Computed values

ZnSiP2 (P-4m2) was studied in HSE, where its V/N equals 19.0 Å³ per atom.
Within HSE, AlIr$_2$SiSr$_2$ (P4mm, No. 99) (biaxially strained by -3% in the (001) plane) is found to have a V/N of 24.2 Å³ per atom.
Within MACE-MPA-0 (machine-learned potential), VMoP2 (P-3m1) is found to have a V/N of 13.7 Å³ per atom.
Within r²SCAN, AuC$_2$K (P4$_2$/mmc, No. 131) (biaxially strained by +1.2% in the (001) plane) is found to have a V/N of 25.1 Å³ per atom.
Ti6PtGa (Pm-3) was studied in r²SCAN, where its V/N equals 16.0 Å³ per atom.
CMgNiRh$_2$ (P4/mmm, No. 123) (biaxially strained by -0.8% in the (110) plane) was studied in MACE-MPA-0 (machine-learned potential), where its V/N equals 12.3 Å³ per atom.
Ga$_4$HfPt$_2$Zr (Amm2, No. 38) (under an applied pressure of 16 GPa) was studied in GGA-PBEsol, where its V/N equals 15.1 Å³ per atom.
AsSc$_4$Se$_3$ (Cmmm, No. 65) was studied in LDA, where its V/N equals 19.2 Å³ per atom.